- Ge2B2O5 (P1, triclinic), for T = 300 K: DFT (r2SCAN) frequency ω at which the normalized cumulative κL of 100 nm grains reaches 50% 50 cm⁻¹, frequency ω at which the normalized cumulative κL of 100 nm grains reaches 90% 168 cm⁻¹